First-principles data

| Formula | System | Method | Remark | Lowest principal static permittivity | Middle principal static permittivity | Highest principal static permittivity |
|---|---|---|---|---|---|---|
| SrTiO3-based perovskite alloy with 6 Ca on the Sr sublattice and 6 Hf on the Ti sublattice per 8 formula units | one quasi-random cell, stress-free, space group P1, pseudocubic axes a ≤ b ≤ c, single domain at 0 K and fixed strain | r2SCAN+rVV10 with PBEsol's Born charges and ε∞ | this method missed its lab check; the perovskite cell's tilts and polarity may come from its cation order; the cell is polar, so this may be a frozen ferroelectric's response; omits the quantum motion that keeps real SrTiO3 non-polar | 26.0 | 35.2 | 46.9 |
| KTaO3 in its perovskite form | (110) film at -2% biaxial strain, space group Cmmm, pseudocubic axes a ≤ b, single domain at 0 K and fixed strain | LDA | the same calculation in r2SCAN+rVV10 missed its lab check; a very soft mode makes the permittivity uncertain normal to the film; functionals disagree on whether it's polar; the soft mode is very sensitive to the pseudopotentials | 48.1 | 286 | 1110 |
| perovskite SrHfO3 with 1 In for Hf and 1 F for O in 8 formula units | lowest arrangement found, stress-free, space group P1, pseudocubic axes a ≤ b ≤ c, single domain at 0 K and fixed strain | r2SCAN+rVV10 with PBEsol's Born charges and ε∞ | this method missed its lab check | 21.9 | 25.4 | 26.5 |
| anatase-type TiO2 with Ti-site co-doping by 1 Bi and 1 Ta per 16 formula units | lowest arrangement found, stress-free, space group P1, the ideal anatase cell's axes a ≤ b, single domain at 0 K and fixed strain | LDA | the same calculation in r2SCAN+rVV10 missed its lab check; the cell is polar, so this may be a frozen ferroelectric's response | 24.7 | 41.2 | 81.2 |
| Bi/K co-doped perovskite CaTiO3 (1 Bi_Ca + 1 K_Ca per 8 f.u.) | lowest arrangement found, stress-free, space group Pm, pseudocubic axes a ≤ b ≤ c, single domain at 0 K and fixed strain | LDA | the same calculation in r2SCAN+rVV10 missed its lab check; the perovskite cell's tilts and polarity may come from its cation order; functionals disagree over twofold along one direction; functionals give different space groups; the cell is polar, so this may be a frozen ferroelectric's response; r2SCAN+rVV10 overestimates undoped CaTiO3's permittivity | 33.6 | 135 | 142 |
| rutile-type TiO2 with 1 In and 1 Ta substituted on the Ti sublattice per 16-formula-unit cell | lowest arrangement found, stress-free, space group Cm, the ideal rutile cell's axes a ≤ b, single domain at 0 K and fixed strain | r2SCAN+rVV10 with PBEsol's Born charges and ε∞ | this method missed its lab check; the rutile cell can't hold a distortion that may lower it; a very soft mode makes the permittivity uncertain along one axis; functionals disagree on how polar it is; the cell is polar, so this may be a frozen ferroelectric's response; undoped rutile TiO2 comes out much too soft | 291 | 448 | 680 |
| perovskite-type BaTiO3/BaSnO3 superlattice with (110) interfaces | 2 and 2 cation planes in turn, stress-free, space group Pma2, pseudocubic axes a ≤ b, single domain at 0 K and fixed strain | LDA | the same calculation in r2SCAN+rVV10 missed its lab check; the cell is polar, so this may be a frozen ferroelectric's response | 23.5 | 32.8 | 53.0 |
| a (111) superlattice of perovskite BaTiO3 and CaTiO3 | 1 and 1 cation planes in turn, stress-free, space group R3, pseudocubic axes a ≤ b ≤ c, single domain at 0 K and fixed strain | PBEsol | the same calculation in r2SCAN+rVV10 missed its lab check; the cell is polar, so this may be a frozen ferroelectric's response | 35.4 | 62.8 | 62.8 |
| anatase-type TiO2 with Ti-site co-doping by 1 Ga and 1 V per 16 formula units | lowest arrangement found, stress-free, space group P1, the ideal anatase cell's axes a ≤ b, single domain at 0 K and fixed strain | PBEsol | the same calculation in r2SCAN+rVV10 missed its lab check; the cell is polar, so this may be a frozen ferroelectric's response | 31.2 | 51.4 | 60.4 |
| Ruddlesden-Popper Sr5Ti4O13 with 2 Sr replaced by Ca per 2 formula units | lowest arrangement found, stress-free, space group Cc, the ideal Ruddlesden-Popper cell's axes a ≤ b, single domain at 0 K and fixed strain | LDA | the same calculation in r2SCAN+rVV10 missed its lab check; functionals disagree over twofold along one direction; the cell is polar, so this may be a frozen ferroelectric's response | 43.7 | 143 | 179 |
| anatase TiO2 with 1 Gd for Ti and 1 F for O in 16 formula units | lowest arrangement found, stress-free, space group Pm, the ideal anatase cell's axes a ≤ b, single domain at 0 K and fixed strain | r2SCAN+rVV10 with PBEsol's Born charges and ε∞ | this method missed its lab check; functionals give different space groups; the cell is polar, so this may be a frozen ferroelectric's response | 26.2 | 51.1 | 63.3 |
| anatase-type TiO2 with Ti-site co-doping by 1 Y and 1 V per 16 formula units | lowest arrangement found, stress-free, space group P1, the ideal anatase cell's axes a ≤ b, single domain at 0 K and fixed strain | LDA | the same calculation in r2SCAN+rVV10 missed its lab check; a very soft mode makes the permittivity uncertain along one axis; the cell is polar, so this may be a frozen ferroelectric's response | 26.5 | 43.0 | 124 |
| perovskite CaTiO3 with 2 Bi for Ca and 1 Ca vacancy in 8 formula units | lowest arrangement found, stress-free, space group Pm, pseudocubic axes a ≤ b ≤ c, single domain at 0 K and fixed strain | r2SCAN+rVV10 with PBEsol's Born charges and ε∞ | this method missed its lab check; the perovskite cell's tilts and polarity may come from its cation order; the cell is polar, so this may be a frozen ferroelectric's response; r2SCAN+rVV10 overestimates undoped CaTiO3's permittivity | 112 | 202 | 202 |